First-principles data

With r2SCAN+rVV10, we obtain for one Ar atom in densified amorphous SiO2 (at one cell's bottleneck, in a ring of 10 Si and 10 O atoms, centred 1.99 Å from the nearest atom of the undisturbed glass, closest contact Ar to O 2.53 Å) (remark: not checked against measurements; the glass is a bond-switching model) a percolation barrier for permeation through the glass, measured from the free gas of 2.33 eV, a bottleneck energy of the easiest diffusion path through the glass, relative to the most stable site of 2.30 eV and a zero-point vibrational energy correction to the permeation barrier height of 0.03 eV.